Crystal	Case	Method	Remark	Surface reaction energy ΔE, each adsorbate in its own cell [eV]
elementary step *HfNBr → *HfN + *Br over Hf/N-terminated HfN(100)	-	rev-vdW-DF2	this method puts whole depositions too far uphill; the program warned about an electronic state	0.37
loss of one H atom from adsorbed SiH$_2$I to the surface, forming SiHI* and H*, on Si-terminated CoSi$_2$(111)	-	r²SCAN+rVV10//rev-vdW-DF2	not checked against measurements	-0.49
reaction Ti(cyclo[CCHCHCHCH])(N(CH3)2)3* → Ti(N(CH3)2)3* + cyclo[CCHCHCHCH]* on Si-terminated TiSi(210) (axes b < c < a)	-	rev-vdW-DF2	this method puts whole depositions too far uphill	-0.54
Ir(211) surface reaction Ir(acac)3* + O* → Ir(CH$_3$C(O)CC(CH$_3$)O)(acac)2* + OH*	acac: acetylacetonate	rev-vdW-DF2	this method puts whole depositions too far uphill	-1.33